DFT results

[r²SCAN] AlInBSb3 (Imm2): formation enthalpy = 0.14 eV/atom